DFT results

ωB97X-D3(BJ) run on gaseous Fe(C2Me2)(CO)4⁺, doublet, cation of: (2-butyne)tetracarbonyliron finished: Hirshfeld charge on Fe = 0.06 e, Hirshfeld charge on the 2-butyne ligand = 0.34 e, minimum Hirshfeld fragment charge of one carbonyl ligand = 0.12 e, most positive carbonyl ligand charge (Hirshfeld) = 0.16 e, Hirshfeld spin population on the Fe atom = 0.88, Hirshfeld spin population on the 2-butyne ligand = 0.05